According to hybrid DFT (HSE06), ordered AlSb0.5As0.5 in P-4m2, no. 115 (remark: doubtful: it includes the strain energy of another functional's geometry) has an E_mix (ref. AlAs and AlSb, both F-43m) of 36.74 meV atom⁻¹.